Calculated properties

formula  symmetry  case  functional  remark  result  expt.
(001) Br5GaSn2 surface  I4/mcm, tetragonal  -  r2SCAN+rVV10  -  ionization potential 6.32 eV  -
(110) CaCu2Ga surface  Pna2_1, orthorhombic  -  DFT (r2SCAN)  -  surface energy 0.96 J/m2  -
Pt5SbTe2  I4/mmm, tetragonal  -  r2SCAN+D4  -  magnetic moment 0.00 μB/atom  -
Li2B4O7  I41cd  temperature: 300  Boltzmann equation in r2SCAN  -  mean lattice thermal conductivity in r2SCAN at 300 K 2.87 W/(m K); lattice thermal conductivity in its worst direction at 300 K by the Boltzmann equation in r2SCAN 2.24 W/(m K); ratio of the best direction's lattice thermal conductivity to the worst's at 300 K by the Boltzmann equation in r2SCAN 1.42; mean width of the phonons, as a share of their frequency, at 300 K by the Boltzmann equation in r2SCAN 3.70 %; share of the lattice thermal conductivity that is tunnelling between modes at 300 K by the Boltzmann equation in r2SCAN 26.00 %  -
zinc-blende AlAs  F-43m, cubic  temperature: 300  hybrid DFT (HSE06)  -  lattice thermal conductivity in its best direction at 300 K by the Boltzmann equation in HSE06 97.91 W/(m K); mean lattice thermal conductivity with one isotope of each element at 300 K by the Boltzmann equation in HSE06 97.91 W/(m K); share of the heat-carrying phonons' scattering that is by four-phonon collisions at 300 K by the Boltzmann equation in HSE06 17.1 %; free path beyond which half of the heat is carried at 300 K by the Boltzmann equation in HSE06 377.1 nm; lattice thermal conductivity along a at 300 K by the Boltzmann equation in HSE06 97.91 W/(m K); lattice thermal conductivity along b at 300 K by the Boltzmann equation in HSE06 97.91 W/(m K)  thermal conductivity 84 W/(m K) (sphalerite, 300 K)
As2OsP2  P2_1/c, monoclinic  -  DFT (r2SCAN)  -  magnetic moment 0.00 μB/atom  -
SiB6As  P-1  -  r2SCAN+rVV10 with the gap of HSE06, with independent particles  -  highest principal long-wave refractive index 2.82; energy of the single oscillator that stands for its dispersion 6.4 eV  -
half-Heusler HfCoSb  F-43m  -  hybrid DFT (HSE06)  -  calculated band gap 1.48 eV  -
Ge4O4Se5SiTe  P-4, tetragonal  -  DFT (r2SCAN)  -  electronic permittivity 3.45; lowest optical vibration at Γ 21 cm⁻¹; highest vibration at Γ, with the longitudinal shift 1008 cm⁻¹  -
ScBeB  P63/mmc  -  DFT (r2SCAN)  -  formation energy -0.40 eV/atom  -
Li3NO3U  Immm, orthorhombic  -  DFT (r2SCAN)  -  density 6.43 g/cm³; cohesive energy 5.29 eV/atom  -
Bi5Se8  F-43m  -  r2SCAN+rVV10  the magnetic order is undecided  largest atomic moment 0.08 μB; magnetisation 0.02 T; size of the spin polarisation at Fermi level 24 %  -